DFT results

amorphous In-Ga-Zn oxide (In:Ga:Zn = 5:1:3), O atom (neighbours Zn at 2.01 Å (which has 4 O), In at 2.11 Å (5 O), In at 2.17 Å (7 O), In at 2.30 Å (6 O); 2.51 Å from the defect) at an O vacancy (charge +2; the missing O was bonded to 2 In and 1 Zn; nearest metals Zn at 2.0 Å, In at 2.4 Å, In at 2.5 Å, In at 3.4 Å and In at 3.5 Å) | r2SCAN with half a core hole (remark: such values missed their lab check; a learned potential made the glass) | O K-edge XAS onset shift vs. the same atom in the defect-free structure -0.01 eV | centre-of-gravity shift of the O K-edge absorption spectrum with respect to the same atom in the defect-free cell -0.15 eV
amorphous InGaZnO₄ quenched at 3 K/ps, O atom (neighbours In at 2.16 Å (which has 6 O), In at 2.18 Å (6 O), In at 2.19 Å (6 O); 3.76 Å from the defect) at an O vacancy (charge 0; the missing O was bonded to 2 Ga and 1 Zn; nearest metals Zn at 1.4 Å, Ga at 1.6 Å, Ga at 2.6 Å, Ga at 3.2 Å and Zn at 3.5 Å) | r2SCAN with half a core hole (remark: such values missed their lab check; a learned potential made the glass) | O K-edge XAS onset shift vs. the same atom in the defect-free structure -0.65 eV | centre-of-gravity shift of the O K-edge absorption spectrum with respect to the same atom in the defect-free cell -0.34 eV
amorphous In-Zn-O with In:Zn = 1:3, O atom (of a hydroxyl; neighbours Zn at 2.05 Å (which has 4 O), Zn at 2.06 Å (4 O), Zn at 2.08 Å (5 O); H at 0.985 Å; 0.98 Å from the defect) at interstitial H (charge +1; as a hydroxyl; nearest metals Zn at 2.5 Å, Zn at 2.5 Å, Zn at 2.6 Å, Zn at 2.6 Å and Zn at 2.6 Å) | r2SCAN with a full core hole (remark: such values missed their lab check; a learned potential made the glass; includes a lasting rearrangement of the glass) | O K-edge XAS onset shift vs. the same atom in the defect-free structure 1.54 eV | centre-of-gravity shift of the O K-edge absorption spectrum with respect to the same atom in the defect-free cell 0.99 eV
amorphous indium gallium zinc oxide with an atomic ratio of In:Ga:Zn = 4:2:3, hydroxyl's O at interstitial H (charge +1) | r2SCAN with a full core hole (remark: such values missed their lab check; a learned potential made the glass; some sites aren't minima in HSE06; some sites include a lasting rearrangement of the glass) | avg. O K-edge XAS ΔE_onset (16 sites, ref. same atom without defect) 1.81 eV | lowest value over 16 sites of the oxygen K-edge X-ray absorption onset shift, referenced to the same atom without the defect 0.93 eV | O K-edge absorption onset shift relative to the same atom without the defect, maximum over 16 sites 2.33 eV | 1σ dispersion of the change in onset position of the oxygen K absorption edge over 16 sites 0.37 eV | avg. O K-edge XAS ΔE_onset (3 sites bonded to 2 In + 1 Zn, ref. same atom without defect) 1.56 eV | avg. O K-edge XAS ΔE_onset (6 sites bonded to 1 In + 2 Zn, ref. same atom without defect) 1.98 eV